single Cu adatom on the Co(0001) surface alloy with 25 at.% Ga in the outermost layer by r2SCAN+rVV10 (remark: this method missed its lab check on metal adatoms; the added element's arrangement is assumed) -> ΔE_ads from the free atom (negative = exothermic) -3.114 eV
single Mo adatom on Mo(110) with 25% of the surface-layer atoms replaced by Ge by r2SCAN+rVV10 (remark: this method missed its lab check on metal adatoms; the added element's arrangement is assumed) -> ΔE_ads from the free atom (negative = exothermic) -4.059 eV
lone P ad-atom on Ir(111) by RPBE (remark: not checked against measurements) -> ΔE_ads from the free atom (negative = exothermic) -5.067 eV
a single Ru adatom on one layer of pseudomorphic Co on Rh(111) by RPBE (remark: the same calculation in r2SCAN+rVV10 missed its lab check on metal adatoms; it's partly embedded in the top layer; functionals disagree on its spin; the added element's arrangement is assumed) -> ΔE_ads from the free atom (negative = exothermic) -4.566 eV